Calculated properties

HSE06 hybrid DFT run on tetragonal BaPt4Si4 (space group I4/m, no. 87) finished: calculated band gap Eg = 0.0 eV
r2SCAN meta-GGA run on hexagonal ordered Ta0.6Nb0.4N (space group P-6m2, no. 187), neutral vacancy on the N sublattice (V_{N}) (next to 6 Nb), relative to the pure elements, supercell of 40 atoms finished: formation energy E_f = 4.9 eV
r²SCAN+D3(BJ) run on orthorhombic CuGeO3 (space group Pmma), Zn substituting for Ge, 1 in 8 (remark: not the ground state) finished: cell length a = 8.233 angstrom, b = 2.928 angstrom, c = 4.795 angstrom, mean distance between the dopant and its 4 nearest neighbours = 1.934 angstrom, per-atom volume change ΔV/V0 = -1.522 %
DD-RSH-CAM run on orthorhombic K2SiAs2 (space group Ibam, no. 72) finished: calculated band gap Eg = 2.0 eV
r2SCAN meta-GGA run on Co2NiGa3 (space group P4/mmm), (110) surface, 7.9 Å film finished: E_vac − EF = 4.7 eV
MACE-MPA-0 (machine-learned potential) run on BaGeAs2O8 (space group C2/m), neutral Ge-on-As antisite, 36-atom cell, from the pure elements finished: formation energy E_f = 0.1 eV
N12-SX run on (100)-oriented tetragonal MgSeO4 surface (space group I-4, no. 82), 5.4 Å thick film finished: calculated band gap Eg = 5.9 eV
r2SCAN meta-GGA run on ScGeSbTe4 (space group Cm), neutral Cu interstitial, 42-atom cell, from the pure elements finished: formation energy E_f = 0.2 eV
DFT (PBEsol) run on rhombohedral Y8Si3PTe4 (space group R-3m, no. 166), neutral Te antisite on the Si site (Te_{Si}), relative to the pure elements, supercell of 32 atoms finished: formation energy E_f = -1.3 eV
BEEF-vdW run on tetragonal ScPt6Zn (space group P4/mmm, no. 123), Mg atom occupying a Zn lattice site (Mg_{Zn}), substitution level 1/4 finished: energy of substitution = -1.0 eV
r²SCAN+D3(BJ) run on monoclinic ordered HfSSe0.5Te0.5 (space group Pm, no. 6), atomically thin sheet, 2L (remark: doubtful) finished: conduction band minimum below the vacuum level = 5.2 eV
DFT (PBEsol) run on hexagonal Ti3Ni3Ge2Si (space group P-62m, no. 189), neutral vacancy on the Ge sublattice (V_{Ge}), simulation box of 27 atoms finished: N(E) within ~0.4 eV of EF = 0.848 states/eV per atom